1. cubic Mo3Si(110) on cubic Na2Se(110): r²SCAN+rVV10 (remark: this method failed a lab check: work of separation) ideal work of separation 1.68 J/m²
2. half-Heusler YNiSb(110) on tetragonal CuGaSe2(110): r²SCAN+rVV10 ideal work of separation 1.32 J/m², minimum interfacial distance 2.27 Å, dipole potential step across the interface -1.21 eV
3. P63/mcm Hf5Si3(10-10) on Fm-3m TaN(100): r²SCAN+rVV10 ideal work of separation 3.54 J/m², minimum interfacial distance 2.10 Å, interfacial contact potential 0.635 eV
4. Fm-3m Ag(100) on Pnma CaSc2O4(001): r²SCAN+rVV10 (remark: this method failed a lab check: work of separation) ideal work of separation 1.01 J/m²
5. hexagonal TiSe(10-10) on cubic Laves phase ScNi2(100): r²SCAN+rVV10 ideal work of separation 2.32 J/m², minimum interfacial distance 2.32 Å, interfacial contact potential -0.350 eV
6. Al0.0625Ga0.9375As/Al0.1875Ga0.8125As on GaAs(001): HSE06+SOC conduction band offset Ec(Al0.1875Ga0.8125As) − Ec(Al0.0625Ga0.9375As) 0.0870 eV, valence band offset Ev(Al0.0625Ga0.9375As) − Ev(Al0.1875Ga0.8125As) 0.0735 eV, calculated energy gap of Al0.0625Ga0.9375As 1.37 eV, calculated energy gap of Al0.1875Ga0.8125As 1.53 eV
7. tetragonal Hf3Te2(001) on cubic FeS2(100): r²SCAN+rVV10 minimum interfacial distance 2.61 Å, dipole potential step across the interface -0.222 eV
8. α-Al(110) on monoclinic V2Se9(110): r²SCAN+rVV10 (remark: this method failed a lab check: work of separation) ideal work of separation 1.10 J/m²